Calculated properties

Calculations on Cr3TeI3Br4 (P3m1) with r2SCAN+rVV10 (remark: the magnetic order is undecided) yield a net spin moment of 0.00 μB/atom. Calculations on MgMn(BO3)2 (R-3) with r2SCAN+U yield a net spin moment of 0.00 μB/atom. With r2SCAN+rVV10, we obtain for cesium sodium chloride (Cs2NaCl) (I4_1/amd) a net spin moment of 0.00 μB/atom. With r2SCAN meta-GGA, we obtain for tungsten iron phosphide (W6FeP2) (P-4m2) a net spin moment of 0.00 μB/atom. Calculations on AgHgAsSe3 (Cc) with r2SCAN+rVV10 yield a net spin moment of 0.00 μB/atom. With r2SCAN meta-GGA, we obtain for BeCN2 (Pc) a net spin moment of 0.00 μB/atom. Calculations on copper vanadium oxide (Cu2VO4) (I4_1/amd) with r2SCAN meta-GGA yield a net spin moment of 0.14 μB/atom. With r2SCAN meta-GGA, we obtain for Cs2LuAlO4 (I-4) a net spin moment of 0.00 μB/atom. Calculations on sodium zinc oxide (Na2ZnO2) (C2/c) with r2SCAN+U yield a net spin moment of 0.00 μB/atom. With r2SCAN meta-GGA, we obtain for sodium aluminum osmium oxide (Na5Al2OsO8) (C2/m) a net spin moment of 0.00 μB/atom. With DFT (PBE), we obtain for NaB2F7 (P21/m) a net spin moment of 0.00 μB/atom. With r2SCAN meta-GGA, we obtain for Li6CuAsS2 (P6_3/mmc) a net spin moment of 0.00 μB/atom. With r2SCAN meta-GGA, we obtain for LaVOTe2 (C2/m) (remark: the magnetic order is undecided) a net spin moment of 0.44 μB/atom. With r2SCAN+rVV10, we obtain for cesium calcium scandium iodide (Cs2CaScI6) (P6_3/mmc) a net spin moment of 0.00 μB/atom. With r2SCAN+rVV10, we obtain for Cs2Ni2PdS4 (Fmmm) a net spin moment of 0.00 μB/atom. With r2SCAN+rVV10, we obtain for thallium mercury gallium telluride (TlHg2GaTe4) (I-42m) a net spin moment of 0.00 μB/atom.